DFT results

r2SCAN meta-GGA predicts that Sc$_6$As$_2$SeS$_3$ in No. 5 has a S-wave velocity of the polycrystalline material of 3.728 km s⁻¹ and a Debye temperature from elastic constants of 460.6 K.
MACE-MPA-0 (machine-learned potential) predicts that Hf$_2$FeCo$_3$Ni$_3$ in No. 1 has a S-wave velocity of the polycrystalline material of 2.479 km s⁻¹ and a Debye temperature from elastic constants of 351.5 K.
r2SCAN meta-GGA gives YLuInSc$_3$Pd$_6$ in No. 44 a S-wave velocity of the polycrystalline material of 2.043 km s⁻¹ and a Debye temperature from elastic constants of 257.9 K.
PET-OMat-S (machine-learned potential) gives Ru4IrRh3Co2 in C2 a S-wave velocity of the polycrystalline material of 3.490 km s⁻¹ and a Debye temperature from elastic constants of 486.2 K.
PET-OMat-S (machine-learned potential) predicts that Ba2SrCaS4 in Cmmm has a S-wave velocity of the polycrystalline material of 2.769 km s⁻¹ and a Debye temperature from elastic constants of 294.3 K.
DFT (PBEsol) predicts that Ti$_3$CuAg$_2$S$_8$ in No. 166 has a S-wave velocity of the polycrystalline material of 1.914 km s⁻¹ and a Debye temperature from elastic constants of 243.8 K.
PET-OMAD-S (machine-learned potential) predicts that Nb4VRu in Cmmm has a S-wave velocity of the polycrystalline material of 2.471 km s⁻¹ and a Debye temperature from elastic constants of 328.6 K.
PET-OMAD-S (machine-learned potential) gives LuSc$_5$Ru$_4$Al$_2$ in No. 139 a S-wave velocity of the polycrystalline material of 2.951 km s⁻¹ and a Debye temperature from elastic constants of 378.7 K.
MEAM (force field) gives Mn2Fe7Co in P1 a S-wave velocity of the polycrystalline material of 3.122 km s⁻¹ and a Debye temperature from elastic constants of 456.7 K.
PET-OMat-S (machine-learned potential) predicts that Rh$_{21}$Ni$_2$Pt in No. 71 has a S-wave velocity of the polycrystalline material of 3.277 km s⁻¹ and a Debye temperature from elastic constants of 451.5 K.
PET-OMat-S (machine-learned potential) predicts that CoPd$_3$Zr$_2$Si$_4$ in No. 21 has a S-wave velocity of the polycrystalline material of 2.917 km s⁻¹ and a Debye temperature from elastic constants of 391.4 K.
r2SCAN meta-GGA gives Sr3In3SnGe2H3 in R3 a S-wave velocity of the polycrystalline material of 2.438 km s⁻¹ and a Debye temperature from elastic constants of 282.5 K.
PET-OMat-S (machine-learned potential) gives Fe$_5$MnCoNi$_5$ in No. 8 a S-wave velocity of the polycrystalline material of 2.992 km s⁻¹ and a Debye temperature from elastic constants of 440.8 K.
PET-MAD-S 1.6 (machine-learned potential) predicts that Sc$_8$Sn$_2$SeS$_5$ in No. 71 has a S-wave velocity of the polycrystalline material of 3.239 km s⁻¹ and a Debye temperature from elastic constants of 394.6 K.
PET-OMat-S (machine-learned potential) gives NiPd5C2 in C2 a S-wave velocity of the polycrystalline material of 2.183 km s⁻¹ and a Debye temperature from elastic constants of 312.4 K.
PET-MAD-S 1.6 (machine-learned potential) gives Ta$_4$NbV$_3$W$_4$Mo$_4$ in No. 38 a S-wave velocity of the polycrystalline material of 2.231 km s⁻¹ and a Debye temperature from elastic constants of 295.6 K.